Computed values

Compound, Case, Method, Remark, Quadrupole coupling C_Q of ⁷¹Ga [MHz]
non-crystalline In–Ga–Zn oxide with [In]:[Ga]:[Zn] = 1:3:2, "Ga atom (bonded to 5 O; 2.44 Å from the defect) at an O vacancy holding two H (charge +2; as one H on metal and a hydroxyl; the missing O was bonded to 1 Ga and 3 Zn; nearest metals Ga at 1.7 Å, Zn at 2.1 Å, Zn at 2.2 Å, Zn at 2.7 Å and Ga at 3.0 Å)", HSE06 on r2SCAN geometries, such values missed their lab check; a learned potential made the glass; includes a lasting rearrangement of the glass, 18.1
a-InGaZnO₄ obtained at a quenching rate of 270 K ps⁻¹, "Ga atom (bonded to 5 O; to 4 O without the defect; 3.29 Å from the defect) at an O vacancy (charge +2; the missing O was bonded to 2 In, 1 Ga and 1 Zn; nearest metals In at 2.3 Å, Zn at 2.5 Å, In at 3.0 Å, Ga at 3.3 Å and Ga at 3.4 Å)", LAK on r2SCAN geometries, such values missed their lab check; a learned potential made the glass; includes a lasting rearrangement of the glass, -4.3
am-Ga₂O₃, "Ga atom (bonded to 5 O; to 6 O without the defect; 2.59 Å from the defect) at interstitial H (charge -1; as H on metal; nearest metals Ga at 1.6 Å, Ga at 1.7 Å, Ga at 2.5 Å, Ga at 2.6 Å and Ga at 3.2 Å)", HSE06 on r2SCAN geometries, such values missed their lab check; a learned potential made the glass; usually not the lowest form at this charge, 16.7
amorphous GaZnO_x (Ga/Zn = 1/5), "Ga atom (bonded to 4 O; 3.11 Å from the defect) at an O vacancy (charge +2; the missing O was bonded to 4 Zn; nearest metals Zn at 1.9 Å, Zn at 2.4 Å, Zn at 2.7 Å, Zn at 2.8 Å and Ga at 3.1 Å)", LAK on r2SCAN geometries, such values missed their lab check; a learned potential made the glass; includes a lasting rearrangement of the glass, -17.3